Simulation summary

Compound, Method, Height of Ga above the clean surface's top atoms [Å], Displacement of Ga from the lattice site [Å], Distance from Ga to the nearest Cu [Å], Bader charge of Ga [e], Largest displacement of a host atom [Å]
Cu(100) with one top-layer Cu atom replaced by Ga, rev-vdW-DF2, 0.19, 0.19, 2.56, 0.20, 0.02